Computed values

Crystal & Case & Functional & Remark & Minimum adsorbate–surface Rh–Si distance [Å] & d$_{min}$(Rh_ads-Rh_surf) [Å] & Minimum adsorbate–surface F–Rh distance [Å] & Minimum adsorbate–surface F–Si distance [Å] & max. Rh-F bond length (adsorbate) [Å] \\
\hline
RhF$_{5}$ adsorbed on a MnP-type RhSi(011) slab (axes b < a < c), Si-terminated and precovered with 7.6 F per nm² & 1.58 nm² cell & rev-vdW-DF2 & the surface itself rearranges; the layer rearranges into a higher form than its reference, and a lower one may exist; an adsorbed state may be short-lived; the search may have missed a lower arrangement of the layer & 2.67 & 2.70 & 2.25 & 1.68 & 2.21 \\